Q: What does DFT (PBEsol) give for a neutral vacant Te site (VTe) (site 3 of 3) in Cd₅HgSe₃Te₃ (P3m1, No. 156) (36 atoms per supercell, pure elements as reference) (remark: doubtful: two programs disagree under PBEsol)?
A: The E_form is 2.4 eV.

Task: estimate the MS0 result for neutral antisite Ge on the Sn sublattice (GeSn) (site 1 of 2) in Sn₂Ge₆Se₇Te (Pm, No. 6) (32 atoms per supercell, pure elements as reference) (remark: doubtful: it includes the strain energy of another functional's geometry).
Answer: E_form 0.4 eV

Q: What does r2SCAN meta-GGA give for a neutral vacant Ag site (VAg) (site 2 of 3) in Pt₂Ag₃ (P2/m, No. 10) (30-atom host supercell, Pt-rich regime)?
A: The E_form is 1.1 eV.

Task: estimate the HSE06 hybrid DFT result for a neutral vacant Se site (VSe) (site 3 of 6) in SnGeSe₂ (P3m1, No. 156) (36 atoms per supercell, pure elements as reference) (remark: doubtful: it includes the strain energy of another functional's geometry).
Answer: E_form 2.1 eV